DFT results

Q: What does CCSD(T)//ωB97X-D3(BJ) give for the gas-phase dissociative electron attachment e⁻ + IrOCl2 → IrCl2⁻ + O (remark: not checked against measurements; some of this molecule's thresholds have a large triples correction)?
A: The thermochemical threshold energy at 0 K is 1.23 eV.

Q: What does CCSD(T)//ωB97X-D3(BJ) give for the gas-phase dissociative ionization e⁻ + IrMeF3 → IrF3⁺ + CH3 + 2 e⁻ (remark: not checked against measurements; includes a large, rough spin-orbit shift; a ground state's spin is unsure)?
A: The thermochemical threshold energy at 0 K is 12.94 eV.

Q: What does r2SCAN-D4//ωB97X-D3(BJ) give for the gas-phase dissociative electron attachment e⁻ + C6H5F → C6H4F (SMILES Fc1[c]cccc1) + H⁻ (parent molecule: fluorobenzene) (remark: not checked against measurements)?
A: The thermochemical threshold energy at 0 K is 4.00 eV.

Q: What does PBE0-D3(BJ)//ωB97X-D3(BJ) give for the gas-phase dissociative electron attachment e⁻ + SiH3(Me-amd) → SiH2(Me-amd) + H⁻ (Me-amd: N,N'-dimethylacetamidinato) (remark: not checked against measurements)?
A: The thermochemical threshold energy at 0 K is 3.08 eV.

Q: What does r2SCAN-D4//ωB97X-D3(BJ) give for the gas-phase dissociative ionization e⁻ + WF6(SMe2) → WF6 + Me2S⁺ + 2 e⁻ (remark: not checked against measurements)?
A: The thermochemical threshold energy at 0 K is 8.59 eV.

Q: What does PBE0-D3(BJ)//ωB97X-D3(BJ) give for the gas-phase dissociative ionization e⁻ + nPrSH → nPr⁺ (rearranged) + SH + 2 e⁻ (parent molecule: 1-propanethiol) (remark: not checked against measurements)?
A: The thermochemical threshold energy at 0 K is 10.28 eV.

Task: estimate the r2SCAN-D4//ωB97X-D3(BJ) result for the SnH<sub>2</sub>(NCO) + H⁺ + 2e⁻ channel in the electron ionization of gas-phase SnH<sub>3</sub>(NCO) (remark: not checked against measurements).
Answer: thermochemical threshold energy at 0 K 16.62 eV

Task: estimate the B2GP-PLYP-D3(BJ)//ωB97X-D3(BJ) result for the gas-phase dissociative electron attachment e⁻ + RuCl2(CO)4 → RuCl2(CO)3⁻ + CO (remark: not checked against measurements).
Answer: thermochemical threshold energy at 0 K -1.69 eV

Task: estimate the r2SCAN-D4//ωB97X-D3(BJ) result for the gas-phase dissociative electron attachment e⁻ + NHtBu → tBu⁻ + NH (parent molecule: tert-butylaminyl radical) (remark: not checked against measurements).
Answer: thermochemical threshold energy at 0 K 3.34 eV

Task: estimate the PBE0-D3(BJ)//ωB97X-D3(BJ) result for the gas-phase dissociative electron attachment e⁻ + tBuF → CH3CF(CH2)CH3 + H⁻ (parent molecule: tert-butyl fluoride) (remark: not checked against measurements).
Answer: thermochemical threshold energy at 0 K 3.65 eV

Q: What does B2GP-PLYP-D3(BJ)//ωB97X-D3(BJ) give for e + SiOFBr → Br + SiOF+ + 2e (dissociative ionization, gas phase) (remark: not checked against measurements)?
A: The thermochemical threshold energy at 0 K is 13.65 eV.

Task: estimate the r2SCAN-D4//ωB97X-D3(BJ) result for the gas-phase dissociative electron attachment e⁻ + InMePh → InMe + Ph⁻ (remark: not checked against measurements).
Answer: thermochemical threshold energy at 0 K 0.63 eV

Task: estimate the r2SCAN-D4//ωB97X-D3(BJ) result for the gas-phase ion-pair formation e⁻ + Hf(OMe)2 → Hf(OMe)⁺ + OCH3⁻ + e⁻ (remark: not checked against measurements).
Answer: thermochemical threshold energy at 0 K 9.53 eV

Q: What does PBE0-D3(BJ)//ωB97X-D3(BJ) give for the gas-phase dissociative electron attachment e⁻ + Al(MeCp)Me2 → AlMe2 + MeCp⁻ (remark: not checked against measurements)?
A: The thermochemical threshold energy at 0 K is 1.70 eV.

Task: estimate the PBE0-D3(BJ)//ωB97X-D3(BJ) result for the gas-phase dissociative electron attachment e⁻ + PO(OMe)2 → PO(OMe)⁻ + OCH3 (remark: not checked against measurements).
Answer: thermochemical threshold energy at 0 K 1.50 eV

Task: estimate the ωB97M-V//ωB97X-D3(BJ) result for the gas-phase dissociative electron attachment e⁻ + Sb(OEt)3 → Sb(OEt)2⁻ + OEt (remark: not checked against measurements; a structure keeps a stray imaginary mode).
Answer: thermochemical threshold energy at 0 K 1.94 eV

Task: estimate the r2SCAN-D4//ωB97X-D3(BJ) result for dissociative ionization of gaseous Sc(NH<sub>2</sub>) by electron impact yielding Sc⁺ + NH<sub>2</sub> + 2 e⁻ (remark: not checked against measurements; an electronic state is unsure).
Answer: thermochemical threshold energy at 0 K 9.93 eV

Task: estimate the B2GP-PLYP-D3(BJ)//ωB97X-D3(BJ) result for the gas-phase dissociative electron attachment e⁻ + WO2(NMe2) → WO(NMe2) + O⁻ (remark: not checked against measurements).
Answer: thermochemical threshold energy at 0 K 6.36 eV

Task: estimate the ωB97M-V//ωB97X-D3(BJ) result for the gas-phase dissociative electron attachment e⁻ + NiF(acac) → Ni(acac) + F⁻ (acac: acetylacetonato) (remark: not checked against measurements).
Answer: thermochemical threshold energy at 0 K 1.30 eV

Task: estimate the CCSD(T)//ωB97X-D3(BJ) result for the gas-phase dissociative electron attachment e⁻ + Al(vinyl) → Al + C2H3⁻ (remark: not checked against measurements).
Answer: thermochemical threshold energy at 0 K 2.75 eV

Q: What does PBE0-D3(BJ)//ωB97X-D3(BJ) give for the gas-phase dissociative ionization e⁻ + Zn(OH) → Zn + OH⁺ + 2 e⁻ (remark: not checked against measurements)?
A: The thermochemical threshold energy at 0 K is 14.73 eV.

Q: What does PBE0-D3(BJ)//ωB97X-D3(BJ) give for the gas-phase dissociative ionization e⁻ + ReO2(NMe2) → ReO(NMe2)⁺ + O + 2 e⁻ (remark: not checked against measurements)?
A: The thermochemical threshold energy at 0 K is 14.35 eV.

Task: estimate the CCSD(T)//ωB97X-D3(BJ) result for the electron-induced dipolar dissociation of gaseous ZrH<sub>2</sub>Cl<sub>2</sub> into Cl⁻ and ZrH<sub>2</sub>Cl⁺ (remark: not checked against measurements).
Answer: thermochemical threshold energy at 0 K 9.19 eV

Task: estimate the B2GP-PLYP-D3(BJ)//ωB97X-D3(BJ) result for the gas-phase dissociative ionization e⁻ + SnMe3(NSi2H6) → SnMe2(NSi2H6) + CH3⁺ + 2 e⁻ (remark: not checked against measurements).
Answer: thermochemical threshold energy at 0 K 12.68 eV